Calculated properties

a-In-Ga-O (cation ratio In:Ga = 1:1), O atom (bonded to 4 In; to 3 In without the defect; 3.91 Å from the defect) at an O vacancy (charge +2; the missing O was bonded to 4 In; nearest metals In at 2.1 Å, In at 2.2 Å, In at 2.2 Å, In at 2.2 Å and Ga at 3.4 Å) / LAK on r2SCAN geometries (remark: such values missed their lab check; a learned potential made the glass) / ¹⁷O C_Q: 2.17 MHz
Si–N bond cleavage in SiF3-NHSiH3 (a silicon nitride cluster model) by HF2⁻ with NH4⁺ in aqueous solution, associative route in 1 M pre-associated etchant with 3 extra explicit solvent waters / ωB97M-V/SMD//B3LYP-D4 (remark: this method missed its lab check) / Gibbs free energy of the third intermediate (adduct) relative to the separated reactants at 25 °C: -55.2 kJ mol⁻¹ / fourth transition-state free energy with respect to infinitely separated reactants (2 hydrogen transfers, 25 °C): -39.0 kJ mol⁻¹
beta-Ga2O3 (C2/m), vacancy on the oxygen sublattice next to a substitutional indium impurity at the gallium site, charge +1, spin 1/2, on the Ga site with 4 O at a mean 1.84 Å and the O site with 3 Ga at a mean 1.91 Å, about Cs symmetry, nucleus: O with 2 Ga at 1.82 to 1.92 Å and 1 In at 2.05 Å, 2.05 Å from the atom with the most spin, mean of 2 alike / r2SCAN on HSE06 geometries (remark: this charge is never the stable one; in a test radical the isotropic part was over 25% off the all-electron value) / a_iso(¹⁷O): -31.5 MHz / ¹⁷O anisotropic HFCC A_aniso (A∥ = A_iso + 2A_aniso): -10.5 MHz
HCOOH* → HCO* + OH* on CO-precovered Mo(110) (7.1 CO/nm²), 1.12 nm² surface supercell / harmonic transition-state theory on rev-vdW-DF2 (remark: this method missed its lab check on clean surfaces' barriers) / log10(kf/s⁻¹) at 200 °C: 9.1 / log10(kf/s⁻¹) at 300 °C: 9.9 / log10(kf/s⁻¹) at 400 °C: 10.5
regular Si-Si bond with added H and Cl near the interface of Si4O5N2 on Si(001), Si side of interface 1, d = 1.0 Å / DFT-HSE06 (remark: one site in one model; one charge is only metastable; the defect moves or rebonds away from this site; its rebonding leaves an atom further out short of a bond; this method missed its lab check) / defect level (0/-1) above EV of silicon: 2.13 eV
B substituted on the Si site at the CoSi2 (fluorite) Σ9 (221)[1-10] symmetric tilt boundary, solute coverage of 2.36 nm⁻² / PBEsol + Landauer transport (remark: the same calculation in r2SCAN missed its lab check on pure metals' clean boundaries; may not be converged) / solute-induced increase in specific grain boundary resistance: -0.050 fΩ m² / RA: 1.85 fΩ m² / mean electron reflectivity: 60.2 % / Landauer conductance divided by cross-sectional area: 0.3261 ×10¹⁵ S/m²
4H-SiC (P63mc), substitutional titanium impurity at the silicon site next to a substitutional fluorine impurity at the carbon site, 4H polytype, charge 0, spin 1/2, on the hexagonal site of Si and the quasi-cubic site of C, about Cs symmetry, nucleus: F with 1 Si at 1.62 Å and 1 Ti at 2.02 Å, part of the defect, 2.02 Å from the atom with the most spin / PBEsol on HSE06 geometries (remark: in a test radical the isotropic part was over 25% off the all-electron value) / ¹⁹F isotropic hyperfine interaction A_iso: 13.5 MHz / ¹⁹F axial hyperfine parameter (A∥ − a_iso)/2: 67.3 MHz
the reaction HCOOH* → COOH* + H* on Ir(111) precovered with 3.1 acac per nm², 1.61 nm² cell, acac: acetylacetonate / harmonic transition-state theory on rev-vdW-DF2 (remark: this method missed its lab check on clean surfaces' barriers; the layer has a lower arrangement that the search missed; counts from the reactant's rearranged layer; the top may be too high, as its layer is in a higher form than the reactant's; the search may have missed a lower arrangement of the layer; any barrier to entering the layer is left out) / log₁₀ of the reaction probability per gas-surface collision at 300 °C, without blocking by the layer: -4.2
reaction Al(acac)Cl2* → Al(acac)Cl* + Cl* on Al/Cu-terminated θ-CuAl2(101), acac: acetylacetonate / harmonic transition-state theory on optB88-vdW//rev-vdW-DF2 (remark: the same calculation in rev-vdW-DF2 missed its lab check on barriers; no saddle, as the path falls straight to the products) / log10(kf/s⁻¹) at 200 °C: 12.7 / log10(kf/s⁻¹) at 300 °C: 12.7 / log10(kf/s⁻¹) at 400 °C: 12.7 / log10 of the site-normalized backward rate constant in s⁻¹ at unit coverages, 300 °C: 8.5 / log10 of the reactive sticking probability at 300 °C: 0.0
a-In-Zn-O (cation ratio In:Zn = 1:5), O atom (bonded to 1 In and 3 Zn; 3.65 Å from the defect) at interstitial H (charge -1; as H on metal; nearest metals Zn at 1.7 Å, Zn at 1.7 Å, Zn at 2.9 Å, Zn at 3.1 Å and Zn at 3.2 Å) / LAK on r2SCAN geometries (remark: such values missed their lab check; a learned potential made the glass; usually not the lowest form at this charge) / ¹⁷O C_Q: -2.56 MHz
α-Al2O3, substitutional yttrium impurity at the aluminum site next to a substitutional silicon impurity at the aluminum site, charge 0, spin 1/2, about C3 symmetry, nucleus: O with 4 Al at 1.86 to 2.00 Å, 4.91 Å from the atom with the most spin, mean of 3 alike / DFT-HSE06 (remark: this charge is never the stable one) / a_iso(¹⁷O): -3.07 MHz / ¹⁷O anisotropic HFCC A_aniso (A∥ = A_iso + 2A_aniso): -0.55 MHz / ¹⁷O CQ: 2.89 MHz / EFG asymmetry (Vxx − Vyy)/Vzz: 0.41 / atomic spin population (Voronoi partitioning): 0.003 electrons / p-orbital spin population in the atom's PAW sphere: 0.002 electrons
diamond cubic Si (Fd-3m), Au on Si's site next to Ge on Si's site, net spin 2 μB at charge +1 and 3 μB at charge 0 / DD-r2SCAN (remark: the spin is unsure; the carrier changes its orbital on the way; from an extrapolated curve; such barriers missed their lab check, and real ones can be far lower) / classical barrier for hole capture at charge state 0 (configuration-coordinate diagram): 0.05 eV
SiO2 (amorphous, free surface OH: 1.4 nm⁻²), etch step (*O)Si(OH)3 + H2O(g) → *OH + Si(OH)4(g) (H2O breaking the last Si-O back bond; once the site has reacted with 2 H2O), Si site with initial Si-O bond lengths of 1.61, 1.63, 1.63 and 1.63 Å, cleavage of the 1.63 Å bond, 1.45 nm² surface cell / r2SCAN+rVV10 (remark: one patch of a glass that a learned potential made; one site of one small amorphous model; the reference surface relaxed to a lower form; the surface is metastable, as it has a lower form) / E_HOMO − E_vac of the slab before reaction: -7.88 eV / E_LUMO − E_vac of the slab before reaction: -2.11 eV / change in outward dipole moment per cell from the initial surface to the transition state: 0.17 e Å
OH-terminated m-ZrO2(-111) (4.5 bridging OH nm⁻²), surface Zr atom (bonded to 6 O, and to N of the adsorbate; 1.5 Å below the adsorbate-free surface's top heavy atom; one of 2 alike) beside intact adsorbed HfCp(NMe2)3, surface coverage 0.75 nm⁻² / r2SCAN ΔSCF on r2SCAN+rVV10 geometries (remark: its lab check passed, but had no case like this; partly dissociated, with a bond stretched by over 18%; its calibration, in a metal, may not carry over; at best metastable, as a reacted form is lower; a bond of the surface opens; less sure, as electrons probably drifted into a level that the hole pulls down; less sure for a transition metal in a compound) / Zr 3d5/2 binding energy (referenced to the vacuum level of the adsorbate-free surface, calibrated to one measured line): 186.06 eV
ZnSe, vacancy on the zinc sublattice next to a substitutional lithium impurity at the zinc site, charge -1, atom: Li with 4 Se at 2.44 to 3.13 Å, part of the defect / HSE06 ΔSCF on r2SCAN geometries (remark: such values missed their lab check, which had only other elements) / Li 1s binding energy minus that of lithium substituting for zinc in charge state -1: 0.92 eV
elementary step Al(acac)(CH3)2* → Al(acac)(CH3)* + CH3* on the nickel (111) surface, acac: acetylacetonate / harmonic transition-state theory on RPBE//rev-vdW-DF2 (remark: a pose with a barely broken bond is lower; DFT didn't follow the whole path; the reactant is unbound in this method, so this means little) / log10(kf/s⁻¹) at 200 °C: 9.1 / log10(kf/s⁻¹) at 300 °C: 9.6 / log10(kf/s⁻¹) at 400 °C: 10.0
TiSi2 (Fddd), vacancy on the titanium sublattice next to hydrogen at an interstitial site, lattice parameters ordered a < b < c / RPBE + defect scattering theory (remark: not checked against measurements) / average residual resistivity per at.% over crystal directions, dilute limit: 30.0 μΩ cm per at.%
Br loss from SiBr3Cl* to give SiBr2Cl* and Br* on the Si-terminated (210) facet of HfSi (axis convention b < c < a) / rev-vdW-DF2 / Si–Br distance in the transition state, breaking bond: 2.36 Å / transition-state imaginary-mode wavenumber with immobile slab atoms, sign dropped: 60 cm^-1 / net Bader charge of the adsorbate at the transition state: -0.38 e / ZPE correction to Ea,fwd: -0.02 eV
monoclinic HfO2 (P21/c), S on O's site next to Y on Hf's site, charge 0, spin 1/2, on the O site with 3 Hf at a mean 2.08 Å, about C1 symmetry, nucleus: O with 3 Hf at 2.08 to 2.15 Å, 2.56 Å from the atom with the most spin / PBEsol on HSE06 geometries (remark: this charge is never the stable one) / a_iso(¹⁷O): -6.26 MHz / ¹⁷O anisotropic HFCC A_aniso (A∥ = A_iso + 2A_aniso): -6.64 MHz / ¹⁷O CQ: -1.12 MHz / atomic spin population (Voronoi partitioning): 0.042 electrons
Pd ad-cluster of 6 atoms on Rh(111), lowest total energy among the structures sampled, no cluster-surface reaction / DFT-PBEsol (remark: the same calculation in r2SCAN+rVV10 missed its lab check; a larger cell may hold a lower, longer shape) / cluster binding energy per atom vs. separated adatoms on the surface (positive = bound): 0.47 eV / E_detach (one atom to an isolated adatom): 0.75 eV / ΔE per atom relative to bulk metal: 0.25 eV / cluster binding energy per atom with respect to atoms in vacuum (> 0 if bound): 4.19 eV / dissociation energy into adsorbed 4-atom and 2-atom clusters: 1.13 eV / dissociation energy into adsorbed 3-atom and 3-atom clusters: 1.14 eV
bare bixbyite In2O3(111), surface In atom (bonded to 5 O, and to F of the adsorbate; 1.0 Å below the adsorbate-free surface's top heavy atom; one of 4 alike) beside reacted NF3 (split into NO (with O from the slab, on O) and 3 × F (on In)), coverage 0.56 per nm² / r2SCAN+rVV10 (remark: other products may be lower) / length of the shortest indium–oxygen bond: 2.15 Å / maximum bond distance r_max(In–O): 2.26 Å / In–F bond length to the adsorbate: 2.24 Å
a-In-Ga-O (cation ratio In:Ga = 1:2), O atom (bonded to 2 In and 1 Ga at 1.89 to 2.02 Å), pristine, quenched model 5 / LAK on r2SCAN geometries (remark: such values missed their lab check; a learned potential made the glass) / ¹⁷O C_Q: 5.56 MHz
diffusion of subsurface S toward the Sc-terminated ScSi(010) surface, axis convention c < a < b, Γ_S = 1.7 nm⁻², subsurface (0–2.15 Å) to surface, between the most stable sites / RPBE on rescaled rev-vdW-DF2 geometries (remark: not checked against measurements; run without spin, though it may be magnetic; metastable, as a structure with a displaced host atom lies over 1 eV lower; a whole plane shifted sideways, so it may depend on the slab's size; a lower route may have been missed; the saddle leads to a state with a displaced host atom; not the effective barrier, as the route passes a lower minimum that would trap the atom) / transition-state energy relative to the initial state, excluding zero-point energy: 0.01 eV
Ti2CN (I41/amd), Cl bound to the N vacancy, Cl with 6 Ti, 8 C, 4 N neighbours, energy includes forming the N vacancy, Cl source HCl with H2 as by-product, removed N to the pure element / DFT-r2SCAN (remark: not checked against measurements) / E_sol (no ZPE): 4.41 eV / ZPE-corrected solution energy: 4.43 eV
HfSiO4 (I41/amd), vacancy on the oxygen sublattice next to a substitutional boron impurity at the silicon site, charge 0, spin 1/2, about Cs symmetry, nucleus: Hf with 8 O at 2.12 to 2.29 Å, 6.58 Å from the atom with the most spin / r2SCAN on HSE06 geometries (remark: hardly checked against measurements for such a metal; the orbital term is left out, and may be large; the isotropic part lacks core polarization) / A_iso(¹⁷⁷Hf): 17.9 MHz / dipolar ¹⁷⁷Hf hyperfine coupling constant T (A∥ = a_iso + 2T): 0.61 MHz
amorphous phase of In-Ga-Zn-O with 1:3:6 cation stoichiometry, Zn atom (bonded to 4 O at 1.89 to 2.03 Å), pristine, quenched model 6 / LAK on r2SCAN geometries (remark: such values missed their lab check; a learned potential made the glass) / ⁶⁷Zn C_Q: 20.5 MHz
shorted FeCAP made of (001)-oriented Pca21 ZrO2 and W(110) electrodes, 8 cation planes thick, bcc W strained to fit the film, abrupt single-domain model, polarization counted from cubic fluorite, with 1/2 N added for each outermost cation at its top interface, at the bottom electrode / PBEsol on r2SCAN+rVV10 geometries (remark: the same calculation in r2SCAN+rVV10 missed its lab check; includes any change in the interface's bonding) / change in the interfacial barrier EC − EF on ferroelectric switching (P away from minus toward the electrode): -0.33 eV
a-In-Zn-O (cation ratio In:Zn = 5:1), In atom (bonded to 6 O at 2.07 to 2.38 Å), pristine, quenched model 4 / LAK on r2SCAN geometries (remark: such values missed their lab check, which had only other elements; a learned potential made the glass) / ¹¹⁵In quadrupole coupling C_Q (eQV_zz/h): 188 MHz
Si vacancy near the interface of a HfO2/SiO2 bilayer on Si0.75Ge0.25(001) strained to match Si, d = 7.3 Å from interface 4 on the Si0.75Ge0.25 side, lower Si0.75Ge0.25 (001) face contacting SiO2, 1×Ge + 3×Si coordination / TASK (remark: one site in one model; shallow levels aren't counted; a nearby site is lower; a lower state of another sort isn't counted; includes a wider rearrangement of the stack) / equilibrium charge state with EF = E_VBM of Si0.75Ge0.25: 0.00 e / stable charge q at the Si0.75Ge0.25 conduction-band edge Fermi level position: -2 e
MgO, substitutional scandium impurity at the magnesium site next to a substitutional gallium impurity at the magnesium site, charge +1, spin 1/2, about C2v symmetry, nucleus: O with 1 Ga at 2.02 Å and 5 Mg at 2.11 to 2.15 Å, 2.02 Å from the atom with the most spin, mean of 2 alike / PBEsol on HSE06 geometries (remark: this charge is never the stable one) / a_iso(¹⁷O): -88.4 MHz / ¹⁷O anisotropic HFCC A_aniso (A∥ = A_iso + 2A_aniso): -7.95 MHz / ¹⁷O CQ: -2.09 MHz / atomic spin population (Voronoi partitioning): 0.057 electrons
H-terminated Si(001)-(2×1) under −3.0% biaxial strain, neutral Al atom on Si's site, 2.22 nm² surface cell / r2SCAN+rVV10 / change in the cell's outward dipole (with Al in the sixth atomic layer, from the slab with Al in the ninth atomic layer): -0.03 e Å / change in the cell's outward dipole (with Al in the top atomic layer, without that site's H, from the slab with Al in the ninth atomic layer): 0.10 e Å
amorphous phase of In-Ga-Zn-O with 10:1:1 cation stoichiometry, O atom (neighbours In at 2.15 Å (which has 5 O), In at 2.15 Å (5 O), In at 2.16 Å (5 O), In at 2.26 Å (6 O)), defect-free quenched configuration #5, spectral broadening 1 eV, measured ZnO peak used as the energy calibration standard / r2SCAN with half a core hole (remark: not checked against measurements; a learned potential made the glass) / peak absorption cross section at the oxygen K edge (1st peak out of 3): 1.18 Mb / O K-edge absorption cross section at the 2nd of 3 peaks: 0.80 Mb / peak absorption cross section σ_peak at the oxygen K edge (3rd peak out of 3): 0.86 Mb